DFT results

crystal & space group & case & method & remark & result \\
\hline
antipolar Pbca-ZrO2 with 12.5% of the host cations replaced by gallium and 12.5% by niobium & - & fully relaxed, single Zr24Ga4Nb4O64 SQS & r²SCAN & not checked against measurements & min(apc, bpc, cpc) 4.992 Å; intermediate pseudocubic lattice parameter 5.059 Å; maximum pseudocubic lattice parameter 5.213 Å \\
wurtzite-type GaN with zinc substituted on 4.17% and silicon on 4.17% of the cation sites & - & fully relaxed, single Ga44Zn2Si2N48 SQS & r2SCAN+rVV10 & - & mean qB(Ga) 1.67 e; mean qB(Zn) 1.12 e; mean qB(Si) 3.14 e; mean qB(N) -1.71 e \\
heavily doped InGaZnO4 (R3m) in which 3.1×10²¹ zirconium atoms per cm³ replace 25% of the gallium atoms & - & crystal with separate Ga and Zn layers, neutral dopants in a periodic supercell, undoped r2SCAN lattice parameters, without SOC & r²SCAN & not checked against measurements & doping-induced valence band edge shift (aligned at the host cores) -0.141 eV; Bloch spectral weight of the VB edge 94 %; percentage contribution of zirconium to the valence band maximum (VBM) 0.6 %; conduction-band shift ΔEc relative to the undoped crystal, aligned at the host cores 0.070 eV; fraction of spectral weight preserved at the conduction band edge 91 %; fraction of the conduction band edge state on zirconium 1.7 % \\
gas-phase dissociation GeH2(py) → GeH(py) + H & - & py: pyridine & r2SCAN-D4//ωB97X-D3(BJ) & not checked against measurements & energy required to break the bond at T = 0 K 2.68 eV \\
Si0.5Ge0.5(100)-p(2×2) (clean, buckled dimers) & - & one impact of a neutral 25 eV Ar atom, incident along the normal, aimed at a point 0.1 Å from the highest atom, which is Ge, on a line that passes 0.09 Å from Ge at the top and 1.84 Å from Ge 1.7 Å below the top, slab at 0 K, depths below the host's highest atom, negative above it & r2SCAN molecular dynamics & one trajectory, not a mean & nearest-neighbor distance of the projectile at t = 1.2 fs 3.87 Å; nearest-neighbor distance of the projectile at t = 7.1 fs 3.22 Å; nearest-neighbor distance of the projectile at t = 13.1 fs 2.58 Å; nearest-neighbor distance of the projectile at t = 19.2 fs 1.95 Å; nearest-neighbor distance of the projectile at t = 26.6 fs 1.49 Å; nearest-neighbor distance of the projectile at t = 31.3 fs 1.68 Å \\
H-terminated Si(110) (one H per top-layer Si atom) & - & reaction Si-H* + SiCl4 → Si-Cl* + SiHCl3, 1.25 nm² of surface per supercell & rev-vdW-DF2//r2SCAN+rVV10 & not checked against measurements & adsorbed-product state energy with respect to the isolated reactants -0.39 eV; net reaction energy with reactants and products at infinite separation -0.10 eV; energy of desorption of the volatile product 0.29 eV \\
amorphous 5:1:6 indium-gallium-zinc oxide & - & In atom (bonded to 4 O; to 5 O without the defect; 2.33 Å from the defect) at an O vacancy holding one H (charge -1; as H on metal; the missing O was bonded to 1 In, 1 Ga and 1 Zn; nearest metals In at 1.7 Å, In at 2.0 Å, In at 2.3 Å, Zn at 2.3 Å and Zn at 3.7 Å) & HSE06 on r2SCAN geometries & such values missed their lab check, which had only other elements; a learned potential made the glass; the structure isn't a minimum in HSE06; metals trap two of the electrons, and in HSE06 such forms are almost never as stable as charge +1 & nuclear quadrupole interaction constant C_Q(¹¹⁵In) 229 MHz \\
the reaction Ti(CH3C(CH2)CH3)Br3* → TiBr3* + CH3C(CH2)CH3* on Al-terminated γ-TiAl(110) & - & - & r2SCAN+rVV10//rev-vdW-DF2 & the same calculation in rev-vdW-DF2 missed its lab check; the energy of spin polarization is rev-vdW-DF2's; the barrier may be far too high, as the path may not begin at the reactant's lowest pose; no saddle, as the path falls straight to the products; the slab's lower magnetic state isn't used & peak energy of the proposed reaction pathway with respect to the adsorbed reactant 0.30 eV \\
surface of amorphous InGaZnO4, initially clean, with HCl adsorbed at an areal density of 7.7 nm⁻² & - & removal of one surface atom as InCl3(g), periodic surface cell, 1.16 nm² in area & RPBE//r2SCAN+rVV10 & not checked against measurements; a rebuilt layer, which a real surface needn't reach; an upper bound; one patch of a glass that a learned potential made & E_removal (easiest site found, any ligands from the surface) 0.82 eV \\
nitrogen incorporated in place of oxygen in an amorphous oxide of In, Ga and Zn in the atomic ratio 10:1:1 & - & - & HISS & a learned potential made the glass; not checked against measurements, and a related check on crystals missed; a single hole may be bound too weakly & standard deviation over sites of the effective correlation energy U 0.60 eV \\
reaction Ru(cymene)(chd)* → Ru(cyclo[CH2CHCHCHCHCH])(cymene)* + H* on Ru(0001) precovered with 3.8 NH per nm² & - & 1.59 nm² cell, chd: 1,3-cyclohexadiene, cymene: p-cymene & optB88-vdW//rev-vdW-DF2 & the same calculation in rev-vdW-DF2 missed its lab check on clean surfaces' barriers; it binds differently on the clean surface & TS energy shift, covered minus clean surface, gas-referenced 0.82 eV \\
gaseous MoO2Cl & - & name: chlorodioxomolybdenum & ωB97X-D3(BJ) & - & distance from central Mo to ligand O 1.670 Å; distance between Mo and Cl 2.259 Å; Cl-Mo-O bond angle 119 °; O–Mo–O valence angle 112 ° \\
zinc-blende ZnTe & - & C-on-Zn substitution (C_Zn), optimal growth conditions for doping, C at 0 eV and Zn at -1.07 eV on a chemical-potential scale where the pure elements are 0 & r2SCAN+rVV10 with HSE06 band edges & not checked against measurements & formation energy at the VBM for charge state +2 4.12 eV; formation energy at the VBM for charge state +1 4.23 eV; formation energy at the VBM for charge state 0 4.76 eV; formation energy at the VBM for charge state -1 6.53 eV; formation energy at the VBM for charge state -2 8.11 eV; formation energy with the Fermi level at midgap 4.76 eV \\
tetragonal (P42/nmc) Hf0.5Zr0.5O2 with Sc on 12.5% of the cation sites and Ta on 12.5% of the cation sites & - & stress-free, one quasi-random Hf12Zr12Sc4Ta4O64 cell & r2SCAN+rVV10 & - & cell volume per cation 33.13 Å3 \\
wurtzite aluminium nitride & P6_3mc & H-on-N substitution (H_N), direction-averaged, neutral vacancy-interstitial-type complex with hydrogen off-center, concentration 1x10^20 cm^-3 & r2SCAN + T-matrix and Boltzmann transport & this method missed its lab check & relative decrease in lattice thermal conductivity κL at 300 K 61 %; increase in inverse thermal conductivity at 300 K 4.5 m K/kW \\
am-Ga2O3 & - & Ga atom (neighbours O at 1.82, 1.85, 1.90, 1.92 and 2.25 Å; nearest metal Ga at 2.82 Å; 4.59 Å from the defect) at an O vacancy (charge +1; the missing O was bonded to 3 Ga; nearest metals Ga at 1.9 Å, Ga at 2.2 Å, Ga at 2.6 Å, Ga at 2.7 Å and Ga at 2.9 Å) & LAK on r2SCAN geometries & not checked against measurements; a learned potential made the glass; the isotropic part lacks core polarization; this form is never the stable one in HSE06 & ⁶⁹Ga Fermi-contact hyperfine constant 123 MHz; smallest-magnitude principal value of the ⁶⁹Ga hyperfine tensor 118 MHz; intermediate-magnitude ⁶⁹Ga A-tensor principal component 119 MHz; largest-magnitude principal value of the ⁶⁹Ga hyperfine tensor 132 MHz \\
SiH3CH3* → SiH2CH3* + H* on the Si-terminated NiSi2(111) surface & - & - & r2SCAN+rVV10//rev-vdW-DF2 & the same calculation in rev-vdW-DF2 missed its lab check & forward activation barrier from the adsorbed reactant 0.67 eV; TS energy vs. gas-phase reactant 0.40 eV \\
TiCl4 adsorbed on bare zinc-blende ZnS(110) & - & undissociated, 0.82 molecules/nm² & r2SCAN+rVV10 & - & total Bader charge summed over the adsorbate atoms, net of nuclear charge -0.16 e; adsorption-induced change in vacuum level, ΔE_vac 0.18 eV \\
asymmetric Σ3 [1-10] tilt boundary of a (774)/(558) bicrystal of bcc Ta & - & - & PBEsol + Landauer transport & the same calculation in r2SCAN missed its lab check; may depend on the cell's size & RA 0.993 fΩ m²; mean electron reflectance 63.6 %; Landauer conductance divided by cross-sectional area 0.6412 ×10¹⁵ S/m² \\
m-hafnium(IV) oxide & - & H–N defect pair (H_i–N_i), total magnetization (μB): 0 for q = +2, 1 for q = +1, metastable minimum for q = +1 & r²SCAN & a lower electronic state was found; one charge is never the lowest (negative U); one vibration describes it poorly; the host also self-traps holes; such barriers missed their lab check, and real ones can be far lower & hole capture barrier Eb (classical, CCD, initial charge state q = +1) 0.29 eV \\
surface reaction CH3CH2CH2CH_ads → CH3CH2CH2C_ads + H_ads on TiN(100), N/Ti termination & - & - & rev-vdW-DF2 & - & transition-state C–H bond length for the bond being broken 1.53 Å; magnitude of the imaginary frequency at the transition state in the rigid-slab approximation 1027 cm^-1; transition-state net Bader charge of the adsorbate 0.02 e; ZPE correction to the forward barrier -0.13 eV \\
near-interface N dangling bond back-bonded to three Ga for Si3N4 on polar GaN faces & - & 0.9 Å into the GaN from interface 2, the N face, (000-1), of GaN against Si3N4, total charge 0, reaction: N• + H2 → N-H + H & HISS & one path at one site in one model; the released atom ends up bonded, not free; an end point may not be fully relaxed; more than one step, with one saddle converged; not checked against measurements & forward activation energy 0.36 eV \\
gaseous HNEt2 & - & name: diethylamine & binary-encounter-Bethe (BEB) theory on Hartree-Fock orbitals with an ωB97M-V threshold & not checked against measurements & total electron ionization cross section at 10 eV 0.203 Å²; total electron ionization cross section at 12 eV 0.515 Å²; total electron ionization cross section at 15 eV 1.44 Å²; total electron ionization cross section at 20 eV 4.23 Å²; total electron ionization cross section at 30 eV 8.62 Å²; total electron ionization cross section at 50 eV 12.4 Å² \\
transition state for F diffusion into Si-terminated Mo3Si(110) & - & 1.5 × 10¹⁴ F atoms/cm², between the preferred subsurface site in the top 2.15 Å and the preferred site 2.15–4.3 Å deep & rev-vdW-DF2 & - & maximum host-atom displacement 0.51 Å; host deformation energy 2.40 eV \\